{"formula": "pristine (110) facet of rutile-type SnO2", "case": "surface Sn atom (bonded to 5 O, and to Cl of the adsorbate; 1.3 Å below the adsorbate-free surface's top heavy atom) beside reacted SiMe3Cl (split into C3H9Si (on O) and Cl (on Sn)), coverage 0.78 per nm²", "xc": "r2SCAN ΔSCF on r2SCAN+rVV10 geometries", "remark": "its lab check passed, but had no case like this; its calibration, in a metal, may not carry over; other products may be lower; less sure, as electrons probably drifted into a level that the hole pulls down", "Sn 3d5/2 core-level binding energy (CLBE, from the surface's pre-adsorption vacuum level, aligned to one measured peak) [eV]": 493.21}